Calculated properties

Within hybrid DFT (HSE06), Ga$_{2}$Si$_{2}$O$_{7}$ in No. 15 is found to have a theoretical bandgap of 5.98 eV.